DFT results

According to HSE06, a substitutional nitrogen impurity (N_O) in an amorphous oxide of In and Ga in the atomic ratio 3:1 (site: O, original coordination: 4 In (2.15, 2.16, 2.17, 2.21 Å)) (remark: a learned potential made the glass; not checked against measurements, and a related check on crystals missed; a single hole may be bound too weakly; one site in one model) has a transition level below conduction band (0/-1) of 1.21 eV and a transition level above valence band (0/-1) of 1.00 eV.
According to HSE06 (relaxed in HSE06), interstitial O in a non-crystalline In-Ga-Zn mixed oxide (In:Ga:Zn = 2:3:1 by moles of metal) (mean across sites) (remark: a learned potential made the glass; not checked against measurements, and a related check on crystals missed; the RPA puts such levels lower in energy) has a transition level below conduction band (0/-2) of 1.14 eV.
According to DD-PBE0, N on O's site in amorphous In-Ga-Zn oxide (In:Ga:Zn = 3:2:1) (at an O site originally bonded to Ga at 1.91 Å, In at 2.17 Å, In at 2.21 Å, Zn at 2.24 Å) (remark: a learned potential made the glass; not checked against measurements, and a related check on crystals missed; one site in one model) has a transition level below conduction band (+1/-1) of 1.34 eV and a transition level above valence band (+1/-1) of 1.90 eV.
According to HSE06 (relaxed in HSE06), nitrogen substituting for oxygen in amorphous InGaZnO4 with a low density of 4.75 g/cm³ (O site, d(In–O) = 2.11, 2.14, 2.26 Å in the defect-free cell) (remark: a learned potential made the glass; not checked against measurements, and a related check on crystals missed; the RPA puts such levels lower in energy; one site in one model) has a transition level below conduction band (+1/-1) of 0.88 eV.